{"compound": "triclinic InGaAlSb3", "space_group": "P1", "system": "ordered P1 structure", "method": "SevenNet-0 (machine-learned potential)", "shear modulus (Hill average) [GPa]": 13.42, "Young's modulus (Hill average) [GPa]": 35.72, "highest zone-centre vibration of the computed cell [cm⁻¹]": 267.4, "energy relative to the I4mm order [meV/atom]": -5.551, "Poisson's ratio (Hill average)": 0.331, "longitudinal speed of sound in a polycrystal [km/s]": 3.052}
{"compound": "trigonal BaPtTeO6", "space_group": "P312", "method": "PBEsol", "shear modulus (Hill average) [GPa]": 39.04, "Young's modulus (Hill average) [GPa]": 103.8, "elastic constant C11 [GPa]": 194.0, "elastic constant C12 [GPa]": 107.5, "elastic constant C13 [GPa]": 60.67}
{"compound": "rhombohedral Fe3In2", "space_group": "R-3m", "method": "MACE-MPA-0 (machine-learned potential)", "shear modulus (Hill average) [GPa]": 28.53, "Young's modulus (Hill average) [GPa]": 76.88, "elastic constant C11 [GPa]": 131.7, "elastic constant C12 [GPa]": 74.31, "elastic constant C13 [GPa]": 44.48, "elastic constant C33 [GPa]": 166.8}
{"compound": "orthorhombic Mg2PN3", "space_group": "Cmc21", "method": "PBEsol", "shear modulus (Hill average) [GPa]": 87.39, "Young's modulus (Hill average) [GPa]": 221.1, "Poisson's ratio (Hill average)": 0.265, "longitudinal speed of sound in a polycrystal [km/s]": 9.369, "transverse speed of sound in a polycrystal [km/s]": 5.297}
{"compound": "orthorhombic MgRh4Al3", "space_group": "Cmmm", "method": "PET-OMAD-S (machine-learned potential)", "shear modulus (Hill average) [GPa]": 97.75, "Young's modulus (Hill average) [GPa]": 247.0, "Poisson's ratio (Hill average)": 0.263, "longitudinal speed of sound in a polycrystal [km/s]": 6.166, "transverse speed of sound in a polycrystal [km/s]": 3.495, "elastic Debye temperature [K]": 487.0}
{"compound": "monoclinic BaC2 (barium dicarbide)", "space_group": "C2/c", "method": "r²SCAN", "shear modulus (Hill average) [GPa]": 8.94, "Young's modulus (Hill average) [GPa]": 25.01, "Poisson's ratio (Hill average)": 0.399, "longitudinal speed of sound in a polycrystal [km/s]": 3.724, "transverse speed of sound in a polycrystal [km/s]": 1.529}
{"compound": "monoclinic ScGaInAlN4", "space_group": "Pm", "method": "r²SCAN", "shear modulus (Hill average) [GPa]": 71.34, "Young's modulus (Hill average) [GPa]": 187.7, "Poisson's ratio (Hill average)": 0.316, "longitudinal speed of sound in a polycrystal [km/s]": 7.244, "transverse speed of sound in a polycrystal [km/s]": 3.760}
{"compound": "tetragonal Pb2Sn2SSe3", "space_group": "P4mm", "method": "PBEsol", "shear modulus (Hill average) [GPa]": 30.10, "Young's modulus (Hill average) [GPa]": 76.19, "elastic constant C11 [GPa]": 94.98, "elastic constant C12 [GPa]": 59.89, "elastic constant C13 [GPa]": 10.44, "elastic constant C33 [GPa]": 135.9}
{"compound": "rhombohedral BaLaPSe", "space_group": "R3m", "method": "MACE-MPA-0+D3(BJ) (machine-learned potential)", "shear modulus (Hill average) [GPa]": 32.49, "Young's modulus (Hill average) [GPa]": 81.78, "elastic constant C11 [GPa]": 98.16, "elastic constant C12 [GPa]": 33.40, "elastic constant C13 [GPa]": 39.46, "elastic constant C33 [GPa]": 87.53}
{"compound": "tetragonal Pd12In3Sn", "space_group": "P4/mmm", "method": "SevenNet-l3i5 (machine-learned potential)", "shear modulus (Hill average) [GPa]": 43.94, "Young's modulus (Hill average) [GPa]": 119.7, "elastic constant C11 [GPa]": 181.5, "elastic constant C12 [GPa]": 126.3, "elastic constant C13 [GPa]": 127.3, "elastic constant C33 [GPa]": 182.8}
{"compound": "tetragonal InAsS4", "space_group": "I-4", "method": "PET-OMat-S (machine-learned potential)", "shear modulus (Hill average) [GPa]": 6.50, "Young's modulus (Hill average) [GPa]": 16.67, "elastic constant C11 [GPa]": 22.94, "elastic constant C12 [GPa]": 1.38, "elastic constant C13 [GPa]": 12.71, "elastic constant C33 [GPa]": 21.12}
{"compound": "orthorhombic In4AlAs2Sb3", "space_group": "Imm2", "method": "r²SCAN", "shear modulus (Hill average) [GPa]": 26.48, "Young's modulus (Hill average) [GPa]": 67.77, "Poisson's ratio (Hill average)": 0.280, "Vickers hardness (empirical estimate) [GPa]": 3.998, "longitudinal speed of sound in a polycrystal [km/s]": 4.029}
{"compound": "Rb3Na3Cd6AsP5", "space_group": "P31m", "method": "PET-OMat-S (machine-learned potential)", "shear modulus (Hill average) [GPa]": 19.06, "Young's modulus (Hill average) [GPa]": 46.96, "elastic constant C11 [GPa]": 87.26, "elastic constant C12 [GPa]": 33.99, "elastic constant C13 [GPa]": 8.03, "elastic constant C33 [GPa]": 31.63}
{"compound": "orthorhombic Fe6CoPtNi4", "space_group": "Amm2", "method": "PET-OMat-S (machine-learned potential)", "shear modulus (Hill average) [GPa]": 78.13, "Young's modulus (Hill average) [GPa]": 202.9, "Poisson's ratio (Hill average)": 0.298, "longitudinal speed of sound in a polycrystal [km/s]": 5.292, "transverse speed of sound in a polycrystal [km/s]": 2.836, "elastic Debye temperature [K]": 414.9}
{"compound": "CaLaAg", "space_group": "I4mm", "method": "SevenNet-l3i5 (machine-learned potential)", "shear modulus (Hill average) [GPa]": 14.29, "Young's modulus (Hill average) [GPa]": 37.21, "elastic constant C11 [GPa]": 51.45, "elastic constant C12 [GPa]": 20.70, "elastic constant C13 [GPa]": 22.03, "elastic constant C33 [GPa]": 49.60}
{"compound": "rhombohedral Sc4Ag2ZnAl", "space_group": "R-3m", "method": "HSE06", "remark": "doubtful: differences from other cells or methods may come from unequal k-meshes, smearings or other settings", "shear modulus (Hill average) [GPa]": 36.16, "Young's modulus (Hill average) [GPa]": 94.56, "elastic constant C11 [GPa]": 149.8, "elastic constant C12 [GPa]": 57.21, "elastic constant C13 [GPa]": 39.01, "elastic constant C33 [GPa]": 167.1}
{"compound": "cubic ZrRuFeGe", "space_group": "F-43m", "method": "vdW-DF-C09", "shear modulus (Hill average) [GPa]": 78.76, "Young's modulus (Hill average) [GPa]": 208.5, "elastic constant C11 [GPa]": 330.9, "elastic constant C12 [GPa]": 130.3, "elastic constant C44 [GPa]": 66.96, "Poisson's ratio (Hill average)": 0.324}
{"compound": "tetragonal Cd5SeTe4", "space_group": "I-4m2", "method": "MACE-MPA-0 (machine-learned potential)", "shear modulus (Hill average) [GPa]": 11.95, "Young's modulus (Hill average) [GPa]": 32.10, "elastic constant C11 [GPa]": 54.14, "elastic constant C12 [GPa]": 17.92, "elastic constant C13 [GPa]": 29.51, "elastic constant C33 [GPa]": 43.96}
{"compound": "monoclinic Al2SSeTe", "space_group": "Cm", "system": "lattice fixed to that of Ga2SSeTe", "method": "vdW-DF2", "shear modulus (Hill average) [GPa]": 16.91, "Young's modulus (Hill average) [GPa]": 41.20, "Poisson's ratio (Hill average)": 0.218, "longitudinal speed of sound in a polycrystal [km/s]": 3.776, "transverse speed of sound in a polycrystal [km/s]": 2.267}
{"compound": "orthorhombic WMo3CrC5", "space_group": "Amm2", "method": "PET-OMat-S (machine-learned potential)", "shear modulus (Hill average) [GPa]": 238.6, "Young's modulus (Hill average) [GPa]": 582.4, "Poisson's ratio (Hill average)": 0.221, "longitudinal speed of sound in a polycrystal [km/s]": 8.296, "transverse speed of sound in a polycrystal [km/s]": 4.966, "elastic Debye temperature [K]": 758.8}
{"compound": "tetragonal Mn5C3", "space_group": "I4/mcm", "system": "lattice fixed to that of Mn5B3", "method": "r²SCAN", "remark": "doubtful: a control may not isolate what it is meant to, or may not be quite as described", "shear modulus (Hill average) [GPa]": 84.72, "Young's modulus (Hill average) [GPa]": 219.9, "elastic constant C11 [GPa]": 320.8, "elastic constant C12 [GPa]": 78.44, "elastic constant C13 [GPa]": 134.9, "elastic constant C33 [GPa]": 295.8}
{"compound": "CdI2-type hafnium(IV) selenide", "method": "r²SCAN+D3(BJ)", "shear modulus (Hill average) [GPa]": 24.96, "Young's modulus (Hill average) [GPa]": 60.59, "elastic constant C11 [GPa]": 128.0, "elastic constant C12 [GPa]": 25.04, "elastic constant C13 [GPa]": 8.24}
{"compound": "hexagonal SrAg3Al2", "space_group": "P6/mmm", "method": "MACE-MPA-0 (machine-learned potential)", "shear modulus (Hill average) [GPa]": 25.45, "Young's modulus (Hill average) [GPa]": 66.04, "elastic constant C11 [GPa]": 76.28, "elastic constant C12 [GPa]": 34.48, "elastic constant C13 [GPa]": 43.39, "elastic constant C33 [GPa]": 103.4}
{"compound": "Sr2Ag2PtO2Se2", "space_group": "I4/mmm", "method": "PET-OMat-S (machine-learned potential)", "shear modulus (Hill average) [GPa]": 28.54, "Young's modulus (Hill average) [GPa]": 75.34, "elastic constant C11 [GPa]": 155.5, "elastic constant C12 [GPa]": 58.74, "elastic constant C13 [GPa]": 42.48, "elastic constant C33 [GPa]": 76.20}